DFT results

Task: estimate the r²SCAN result for a defect pair of substitutional tellurium and oxygen in an interstitial position in diamond cubic silicon (defect charge of +2) (remark: such values missed their lab check; one k-point can split like atoms by about 0.3 eV; the frozen core may make Si's shifts 10 to 20% too large).
Answer: initial-state Si 2p core-level shift (CLS, binding-energy scale) from pristine bulk for one atom in the shell 3.8 Å from the defect center, higher in value of the shell's 2 site classes 1.24 eV, mean initial-state Si 2p binding energy shift of 2 atoms at 4.6 Å from the defect centre, relative to the pristine crystal 0.63 eV, defect-induced change in the 2p binding energy of one silicon atom 4.7 Å from the center of the defect (initial-state model, relative to the perfect crystal) 0.26 eV, defect-induced change in the 2p binding energy of one silicon atom 4.9 Å from the center of the defect (initial-state model, relative to the perfect crystal) 0.64 eV and defect-induced change in the 2p binding energy of one silicon atom 5.3 Å from the center of the defect (initial-state model, relative to the perfect crystal) 0.57 eV